Calculated properties

amorphous phase of In-Ga-Zn-O with 2:1:2 cation stoichiometry, In atom (bonded to 5 O at 2.05 to 2.36 Å), undefected host, quenched structure no. 5 by HSE06 on r²SCAN geometries (remark: such values missed their lab check, which had only other elements; a learned potential made the glass) → ¹¹⁵In quadrupole coupling C_Q (eQV_zz/h) 213 MHz
amorphous In-Zn-O with In:Zn = 5:1, In atom (bonded to 5 O and 1 H; to 6 O without the defect; 2.06 Å from the defect) at an O vacancy with one H 3.4 Å away (charge -1; as H on metal; the missing O was bonded to 3 In and 1 Zn; the metals nearest to the vacant site are In at 1.7 Å, In at 2.0 Å, In at 2.4 Å, In at 2.5 Å and Zn at 3.7 Å) by LAK on r²SCAN geometries (remark: such values missed their lab check, which had only other elements; a learned potential made the glass; the structure isn't a minimum in HSE06; it may ionize in a larger cell; metals trap two of the electrons, and in HSE06 such forms are almost never as stable as charge +1; the sign means little, as η is near 1) → ¹¹⁵In quadrupole coupling C_Q (eQV_zz/h) -242 MHz
am-In$_2$O$_3$, In atom (bonded to 6 O at 2.07 to 2.27 Å), undefected host, quenched structure no. 7 by HSE06 on r²SCAN geometries (remark: such values missed their lab check, which had only other elements; a learned potential made the glass) → ¹¹⁵In quadrupole coupling C_Q (eQV_zz/h) 99 MHz
amorphous In-Ga-O with In:Ga = 1:1, In atom (neighbours O at 2.05, 2.08, 2.16, 2.26 and 2.35 Å; nearest metal In at 3.18 Å; 2.38 Å from the defect) at an O vacancy (charge +2; the missing O was bonded to 2 In and 1 Ga; nearest metals In at 2.3 Å, In at 2.4 Å, Ga at 3.3 Å, In at 3.4 Å and In at 3.6 Å) by LAK on r²SCAN geometries (remark: such values missed their lab check, which had only other elements; a learned potential made the glass; the sign means little, as η is near 1) → ¹¹⁵In quadrupole coupling C_Q (eQV_zz/h) -245 MHz, quadrupolar asymmetry parameter η$_Q$ 0.90
amorphous In-Zn-O with In:Zn = 2:1, In atom (bonded to 6 O at 2.14 to 2.32 Å), undefected host, quenched structure no. 6 by DFT (r2SCAN) (remark: such values missed their lab check, which had only other elements; a learned potential made the glass) → ¹¹⁵In quadrupole coupling C_Q (eQV_zz/h) 176 MHz, quadrupolar asymmetry parameter η$_Q$ 0.89
amorphous phase of In-Ga-Zn-O with 2:3:1 cation stoichiometry, In atom (bonded to 6 O; 3.72 Å from the defect) at an O vacancy holding one H (charge +1; as H on metal; the missing O was bonded to 2 In and 2 Ga; nearest metals Ga at 1.9 Å, In at 2.3 Å, Ga at 2.5 Å, In at 2.8 Å and Ga at 3.6 Å) by DFT (r2SCAN) (remark: such values missed their lab check, which had only other elements; a learned potential made the glass) → ¹¹⁵In quadrupole coupling C_Q (eQV_zz/h) -265 MHz, quadrupolar asymmetry parameter η$_Q$ 0.62
amorphous In-Zn-O with In:Zn = 1:2, In atom (bonded to 5 O at 2.09 to 2.22 Å), undefected host, quenched structure no. 3 by HSE06 on r²SCAN geometries (remark: such values missed their lab check, which had only other elements; a learned potential made the glass) → ¹¹⁵In quadrupole coupling C_Q (eQV_zz/h) 118 MHz
amorphous phase of In-Ga-Zn-O with 1:1:2 cation stoichiometry, In atom (bonded to 6 O; 3.97 Å from the defect) at interstitial H (charge -1; as H on metal; nearest metals Zn at 1.7 Å, Zn at 1.8 Å, Zn at 2.8 Å, Zn at 3.0 Å and In at 3.0 Å) by LAK on r²SCAN geometries (remark: such values missed their lab check, which had only other elements; a learned potential made the glass; usually not the lowest form at this charge) → ¹¹⁵In quadrupole coupling C_Q (eQV_zz/h) 248 MHz
amorphous In-Ga-Zn oxide (In:Ga:Zn = 1:1:4), In atom (bonded to 6 O at 2.10 to 2.48 Å), defect-free, quenched sample 6 by HSE06 on r²SCAN geometries (remark: such values missed their lab check, which had only other elements; a learned potential made the glass) → ¹¹⁵In quadrupole coupling C_Q (eQV_zz/h) 377 MHz
amorphous In-Ga-O with In:Ga = 2:1, In atom (bonded to 5 O and 1 H; to 6 O without the defect; 2.14 Å from the defect) at an O vacancy holding one H (charge +1; as H on metal; the missing O was bonded to 4 In; nearest metals In at 2.0 Å, In at 2.3 Å, In at 2.4 Å, In at 2.5 Å and In at 3.3 Å) by HSE06 on r²SCAN geometries (remark: such values missed their lab check, which had only other elements; a learned potential made the glass; includes a lasting rearrangement of the glass) → ¹¹⁵In quadrupole coupling C_Q (eQV_zz/h) -175 MHz
amorphous In-Ga-O with In:Ga = 1:2, In atom (bonded to 6 O; 3.66 Å from the defect) at an O vacancy holding two H (charge 0; as two H on metals; the missing O was bonded to 2 In and 1 Ga; nearest metals Ga at 1.9 Å, Ga at 2.7 Å, In at 2.9 Å, Ga at 3.2 Å and In at 3.3 Å) by LAK on r²SCAN geometries (remark: such values missed their lab check, which had only other elements; a learned potential made the glass) → ¹¹⁵In quadrupole coupling C_Q (eQV_zz/h) 186 MHz
amorphous phase of In-Ga-Zn-O with 5:1:6 cation stoichiometry, In atom (with a share of the trapped electrons; neighbours O at 2.08, 2.16 and 2.19 Å; H at 2.24 Å; nearest metal Zn at 2.56 Å; 1.97 Å from the defect) at an O vacancy with one H 3.7 Å away (charge -1; as H on metal; the missing O was bonded to 2 In and 2 Zn; the metals nearest to the vacant site are Zn at 1.8 Å, In at 2.0 Å, Zn at 2.3 Å, In at 2.7 Å and In at 3.4 Å) by LAK on r²SCAN geometries (remark: such values missed their lab check, which had only other elements; a learned potential made the glass; it may ionize in a larger cell; metals trap two of the electrons, and in HSE06 such forms are almost never as stable as charge +1) → ¹¹⁵In quadrupole coupling C_Q (eQV_zz/h) 255 MHz, quadrupolar asymmetry parameter η$_Q$ 0.87